Calculated properties

| compound | space group | system | observed | theory | remark | result |
|---|---|---|---|---|---|---|
| xifengite (Fe5Si3) | - | - | ordered moment = 1.05 μB (Mn5Si3 type, for Fe, one of two inequivalent Fe sites) | HSEsol | - | near-Fermi-level density of states (DOS, window half-width ≈ 0.4 eV) 0.253 states/eV per atom; spin polarisation in the vicinity of the Fermi level -27.00 %; largest single-site spin moment (m_max) 2.510 μ_B |
| Sc6Si2Te3Se | P-1, no. 2 | neutral Te-on-Sc antisite (TeSc) (next to 1 Se, 2 Si and 3 Te), 36-atom cell | - | r2SCAN+SOC | - | near-Fermi-level density of states (DOS, window half-width ≈ 0.4 eV) 0.352 states/eV per atom |
| Sc7Cl12 (scandium chloride) | R-3, no. 148 | Zr replacing Sc (ZrSc) (6-fold site), 1 in 14 | - | HSE | - | near-Fermi-level density of states (DOS, window half-width ≈ 0.4 eV) 0.413 states/eV per atom |
| B2 PdCu | - | Nb replacing Pd (NbPd), 1 in 16 | - | BEEF-vdW | doubtful: the average over energy may be far from the value at the Fermi level itself, and can even change the other way | near-Fermi-level density of states (DOS, window half-width ≈ 0.4 eV) 0.505 states/eV per atom |
| HfPdNiAl intermetallic | P-6m2, no. 187 | neutral Ni-on-Hf antisite (NiHf) (14-fold site), 32-atom cell | - | r2SCAN+rVV10 | - | near-Fermi-level density of states (DOS, window half-width ≈ 0.4 eV) 0.535 states/eV per atom |
| Pt7Cu | Fm-3m | Pd substituting for Pt (next to 12 Pt), 1 in 28 | - | r²SCAN | - | near-Fermi-level density of states (DOS, window half-width ≈ 0.4 eV) 1.127 states/eV per atom |
| Ca2MgRh2 intermetallic | C2/m, no. 12 | - | - | r²SCAN | - | near-Fermi-level density of states (DOS, window half-width ≈ 0.4 eV) 0.508 states/eV per atom; Voigt–Reuss–Hill shear modulus 28.92 GPa; VRH Young's modulus 75.99 GPa; Poisson's ratio (Voigt–Reuss–Hill average) 0.314; vL (polycrystal) 4.694 km/s; polycrystalline shear wave velocity 2.444 km/s |
| Y4SnPTe2 | P2/m | neutral P vacancy, 32-atom cell | - | HSE | - | near-Fermi-level density of states (DOS, window half-width ≈ 0.4 eV) 0.291 states/eV per atom |
| Ti3Ir2NiAl3 intermetallic | P-62m, no. 189 | - | - | TM | - | near-Fermi-level density of states (DOS, window half-width ≈ 0.4 eV) 0.446 states/eV per atom |
| Mg2Pt3Al intermetallic | Cmmm, no. 65 | - | - | LDA | - | near-Fermi-level density of states (DOS, window half-width ≈ 0.4 eV) 0.249 states/eV per atom |
| Sr2Rh4GeSb3 | P-4m2 | - | - | GGA-PBEsol | - | near-Fermi-level density of states (DOS, window half-width ≈ 0.4 eV) 0.616 states/eV per atom |
| orthorhombic platinum silicide | Pnma, no. 62 | Rh replacing Pt (RhPt), 6.25% Rh | - | r²SCAN | - | near-Fermi-level density of states (DOS, window half-width ≈ 0.4 eV) 0.238 states/eV per atom |
| LaAg2Al2 intermetallic | Fmmm, no. 69 | - | - | r2SCAN+D3(BJ)-ATM | - | near-Fermi-level density of states (DOS, window half-width ≈ 0.4 eV) 0.533 states/eV per atom |
| Pd7Al | Fm-3m | - | - | r²SCAN | - | near-Fermi-level density of states (DOS, window half-width ≈ 0.4 eV) 1.110 states/eV per atom |
| VRuCoPt intermetallic | Pmmm, no. 47 | - | - | BEEF-vdW | - | near-Fermi-level density of states (DOS, window half-width ≈ 0.4 eV) 0.875 states/eV per atom |
| Pt4Cu3 intermetallic | I4/mmm, no. 139 | Ir replacing Pt (IrPt) (site 1 of 2), 1 in 20 | - | HSE | - | near-Fermi-level density of states (DOS, window half-width ≈ 0.4 eV) 0.603 states/eV per atom |
| ordered Si0.5Ge0.125Sn0.375 | P3m1, no. 156 | - | - | MS2 | - | near-Fermi-level density of states (DOS, window half-width ≈ 0.4 eV) 0.024 states/eV per atom |
| Ni12AlSi3 (nickel aluminum silicide) | P4/mmm, no. 123 | - | - | r²SCAN | - | near-Fermi-level density of states (DOS, window half-width ≈ 0.4 eV) 0.726 states/eV per atom |
| TiCrC2 (titanium chromium carbide) | P6_3/mmc, no. 194 | - | - | HSE | - | near-Fermi-level density of states (DOS, window half-width ≈ 0.4 eV) 0.089 states/eV per atom |
| Y2IrNi intermetallic | Fm-3m, no. 225 | neutral Ni vacancy (VNi), 32-atom cell | - | HSE | - | near-Fermi-level density of states (DOS, window half-width ≈ 0.4 eV) 0.414 states/eV per atom |
| CaPt3P (calcium platinum phosphide) | I4mm, no. 107 | neutral native Ca interstitial (Ca_i), 25-atom cell | - | AM05 | - | near-Fermi-level density of states (DOS, window half-width ≈ 0.4 eV) 0.379 states/eV per atom |
| Sc2Rh4ZnGe | C2/m | - | - | LDA | doubtful: the average over energy may be far from the value at the Fermi level itself, and can even change the other way | near-Fermi-level density of states (DOS, window half-width ≈ 0.4 eV) 0.270 states/eV per atom |
| Rh3Cu5 intermetallic | R-3m, no. 166 | neutral Cu vacancy (VCu) (site 1 of 3), 32-atom cell | - | HSE | - | near-Fermi-level density of states (DOS, window half-width ≈ 0.4 eV) 0.635 states/eV per atom |
| Ag8As (silver arsenide) | I4/mmm, no. 139 | Au replacing Ag (AuAg) (next to 10 Ag and 2 As), 1 in 24 | - | MGGAC | - | near-Fermi-level density of states (DOS, window half-width ≈ 0.4 eV) 0.289 states/eV per atom |